## trigonal CdH<sub>2</sub>SnSr(11-20) (P3m1), slab thickness = 14.2 Å
r2SCAN results
calculated band gap: 0.48 eV

## rock-salt PbTe (Fm-3m), (001) surface, 16.4 Å film
r2SCAN results
ionization potential (IP): 4.79 eV
measured: PbTe (Fm-3m): ionisation energy 5 eV (photoemission threshold)

## trigonal C<sub>2</sub>SiV (P3m1)
PBE results
electronic DOS in a window of about ±0.2 eV centered on the Fermi energy: 0.433 states/eV per atom

## W4Mo (Fmmm), (010) surface, 8.9 Å film
optB88-vdW results
WF: 4.57 eV

## trigonal MgN<sub>2</sub>Si(11-20) (P3m1), slab thickness = 9.3 Å
PBEsol results
E<sub>surf</sub>: 0.95 J/m^2

## orthorhombic Co<sub>2</sub>Fe<sub>3</sub>Ni(100) (Cmmm), slab thickness = 7.8 Å
MACE-MPA-0 (machine-learned potential) results
E<sub>surf</sub>: 2.30 J/m^2

## R8 Ge (R-3), (10-10) surface, 9.4 Å film, hydrogen-capped
PBE results
conduction band minimum below the vacuum level: 4.17 eV

## wurtzite ZnSe (P63mc), (10-10) surface, 13.8 Å film
PBEsol results
ionization potential (IP): 5.65 eV
measured: ZnSe (F-43m): ionisation energy 6.76 eV

## tetragonal GeMoSi (I4mm), neutral C interstitial, relative to the pure elements, supercell of 27 atoms
r2SCAN results
formation enthalpy: 4.15 eV

## triclinic GeMgN<sub>4</sub>SnZn (P1)
PBE results
electron effective mass: 0.15 m_e

## MnCoP (Pnma), (010) surface, 3.4 Å film
PBEsol results
average nearest-neighbour interatomic distance: 2.248 Å
film thickness (nucleus to nucleus): 1.999 Å
minimum interatomic distance: 2.200 Å

## rhombohedral AsGaInSb(11-20) (R3m), slab thickness = 8.6 Å
PBE results
ionization potential (IP): 4.71 eV

## 1T-NbS2 (P-3m1), sheet, 5 layers
optB88-vdW results
calculated band gap: 0.00 eV
measured: bulk NbS2 (2H, P63/mmc): band gap 0 eV (a metal, no gap)

## trigonal MoReS<sub>3</sub>Te (P3m1), substitutional Bi impurity at the Te site, 1-in-4 replacement
PBE+D3(BJ) results
length of lattice vector a: 3.191 Å
c-axis lattice parameter: 12.65 Å
average of the 3 shortest interatomic distances from the doping site: 2.932 Å
relative change in mean atomic volume: 0.690 %

## rhombohedral Pb<sub>2</sub>SeTe(11-20) (R-3m), slab thickness = 4.5 Å
PBE results
E<sub>surf</sub>: 0.17 J/m^2

## sylvanite (AgAuTe<sub>4</sub>), substitutional Pb impurity at the Ag site, 1-in-4 replacement
r2SCAN+rVV10 results
remark: doubtful
substitutional energy: 0.12 eV

## hexagonal HfSe<sub>2</sub> (P6<sub>3</sub>/mmc), two-dimensional (2D) nanosheet, N = 3 layers
r2SCAN results
ionization potential (IP): 6.18 eV

## Al<sub>3</sub>GaIn<sub>2</sub>Se<sub>6</sub>, two-dimensional (2D) nanosheet
PBE results
formation energy: -0.65 eV per atom

## TeZn, (10-10)-oriented film, thickness ≈ 11 Å, Se substituted for the outermost Te
PBE+D3 results
calculated band gap: 1.39 eV

## Ru2CoCuAl2 (P2/m)
PBE results
electronic DOS in a window of about ±0.4 eV centered on the Fermi energy: 0.900 states/eV per atom
spin polarization near the Fermi level: -24.20 %
highest spin moment of any atom: 1.158 μB

## monoclinic Hf<sub>3</sub>S<sub>3</sub>Se<sub>5</sub>Ta (Pm), two-dimensional (2D) nanosheet, N = 2 layers
LDA results
WF: 5.37 eV

## hexagonal Ag<sub>3</sub>Zn (P6<sub>3</sub>/mmc), neutral Zn-on-Ag antisite, silver-rich, 24 atoms/cell
MACE-MPA-0 (machine-learned potential) results
formation enthalpy: 0.06 eV

## trigonal HfS<sub>5</sub>SeSn<sub>2</sub> (P3m1), substitutional Sb impurity at the S site (site 1 of 5), x_Sb = 5%
PBE results
remark: doubtful: the moment doesn't fit the electron count, so bands are partly filled on this k-mesh
net magnetic moment of the simulation cell (spin only): 0.556 μB
highest spin moment of any atom: 0.259 μB

## 1T-HfS2 (P-3m1), sheet, 4 layers
PBE+D3(BJ) results
ionization potential (IP): 6.30 eV